First-principles data

Sr$_{2}$Rh$_{4}$GeSb$_{3}$ [P$\bar{4}$m2], neutral rhodium-on-antimony antisite defect (4-fold site), 30-atom cell, from the pure elements by PBEsol → E$_{f}$ 1.32 eV
Ba2Pt4Ga3Sb [C222], Pd substituting for Pt (site 1 of 3), 1 in 12 by r2SCAN → DOS near E$_{F}$ (about ±0.4 eV) 0.392 states/eV per atom
AuGa$_{5}$Te$_{8}$ [C2], neutral gallium-site vacancy (site 4 of 4), 56-atom cell by r2SCAN → avg. 1NN radial relaxation around the defect (+ outward, − inward) -0.373 Å, displacement d$_{max}$ of the most displaced host atom 0.949 Å
AgAuSn [F$\bar{4}$3m] by r²SCAN+SOC → DOS near E$_{F}$ (about ±0.4 eV) 0.369 states/eV per atom
YCo$_{3}$NiSn$_{6}$ [Cm] by MACE-MPA-0 (machine-learned potential) → polycrystalline shear wave velocity 2.315 km/s, θ$_{D}$ from the mean sound velocity 287.6 K
Cu$_{2}$ZnGeTe$_{4}$ [I$\bar{4}$], scandium atom occupying a copper lattice site (site 2 of 2), 1 in 8 by HSE06 → calculated largest spacing between adjacent energy levels near the Fermi level 0.221 eV, calculated HOMO-LUMO energy gap ΔE$_{HL}$ 0.000 eV
Y$_{4}$HfN$_{5}$ [I4/m] by PBEsol → lowest zone-centre optic mode frequency (negative when imaginary) 62.55 1/cm
SnNbVS$_{6}$ [P3m1], phosphorus atom occupying a sulfur lattice site (site 5 of 6), 4.17% P by r²SCAN+D3(BJ) (remark: doubtful: the cells may differ in a second way, such as a distortion that only some of them made, so their differences needn't come from the stated change) → lattice parameter a 3.471 Å, lattice parameter c 17.30 Å, volume change per atom 0.530 %
cesium hexachlororuthenate [Fm$\bar{3}$m], (110) facet, 14.3 Å film by HISS → maximum local spin moment 1.648 μB
MAX-phase V$_{2}$GaC, (10$\bar{1}$0) facet, 10.0 Å film by r²SCAN+SOC (remark: doubtful: it includes the strain energy of another functional's geometry) → γ$_{surf}$ 3.09 J m⁻²
ScHf$_{2}$Al$_{9}$ [P4/mmm] by HSE03 → DOS near E$_{F}$ (about ±0.4 eV) 0.332 states/eV per atom
Sr$_{3}$Al$_{2}$MoO$_{9}$ [P$\bar{3}$m1], neutral molybdenum-on-aluminum antisite defect, 45-atom cell, from the pure elements by PBEsol → E$_{f}$ 2.89 eV